Ti2VSi2 (space group P4/mbm, #127) by MS2 => DOS near EF (about ±0.2 eV) 0.513 states/eV per atom
In3GaAlSb5 (space group R3m, #160) by HSE06 => ΔEf -0.23 eV atom⁻¹
Al3As2Sb (space group I-4m2, #119) by PET-OMat-S (machine-learned potential) (remark: without LO-TO splitting) => highest phonon wavenumber at q = 0 (without LO–TO splitting) 360 cm-1
Nb6ReAl (space group Pm-3, #200) by PET-MAD-S 1.6 (machine-learned potential) => ΔEf -0.18 eV atom⁻¹
ScPdIn2 (space group P4/mmm) by PET-MAD-S 1.6 (machine-learned potential) => V/N 19.8 Å^3/atom
B4P2AsSb (space group P-4m2, #115) by PBEsol (remark: without LO-TO splitting) => highest phonon wavenumber at q = 0 (without LO–TO splitting) 745 cm-1
CsRbNa4Cu2S4 (space group Cmmm) by PET-OMat-S (machine-learned potential) => ΔEf -0.92 eV atom⁻¹
In5AlAs3Bi3 (space group P3m1, #156), -2% uniaxial strain along [11-20] by r2SCAN (remark: doubtful: two programs disagree under PBEsol) => c-axis lattice parameter 22.18 angstrom
Ti3Mg2 (space group R-3m, #166) by r2SCAN => cell parameter a 4.743 angstrom, c-axis lattice parameter 14.54 angstrom, density 3.382 g/cm3, mean nearest-neighbour (NN) spacing 2.864 angstrom
InGaAl4N3P3 (space group Cm, #8), +3% uniaxial strain along [100] by r2SCAN => computed lowest direct band-gap energy E_dir 0.479 eV
PbTe2 (space group I4/mcm, #140) by GFN1-xTB (tight binding) => V/N 27.7 Å^3/atom
NaLi2SbBr6 (space group R-3, #148), on the lattice of NaLi2AsBr6 by r2SCAN => computed band gap 3.34 eV
Li2MgCl2Br2 (space group Cmmm) by r2SCAN+D4 => ε(0) 11.7
HfTiNbCu (space group P4mm), on the lattice of HfTiNbAu by mBEEF => computed band gap 0.00 eV
InGa2BAs2P2 (space group Cm, #8) by PBEsol => K0 81 GPa
SrIn2SnO6 (space group R3, #146), on the lattice of CaIn2SnO6 by LDA => computed lowest direct band-gap energy E_dir 1.811 eV
HfRhPtSi (space group I-4m2) by PBEsol => minimum optical phonon frequency ω_min at the Γ point (imaginary modes negative) 62.72 cm-1
LaZnAsO (space group R-3m, #166) by r2SCAN => directionally averaged hole effective mass (harmonic mean) 0.362 m0
MgCuAgHfTe4 (space group I-4, #82) by PBEsol => isotropic aggregate VS 1.284 km s⁻¹, θD from the mean sound velocity 138.4 K
CoRh3O8 (space group R-3m, #166) by LDA => magnetization M 0.05 μB/atom
Al3NP2 (space group P3m1, #156), at 5 GPa by PBEsol => V/N 16.1 Å^3/atom
Cr7Ge (space group Pm-3) by BEEF-vdW => DOS near EF (about ±0.2 eV) 0.956 states/eV per atom
FePtNi2N (space group P4/mmm, #123) by r2SCAN (remark: not the ground state; doubtful) => V/N 11.0 Å^3/atom
Cd4HgSSe4 (space group R3m, #160), +0.8% biaxial strain in the (0001) plane by HSE06 => minimum optical phonon frequency ω_min at the Γ point (imaginary modes negative) 22.46 cm-1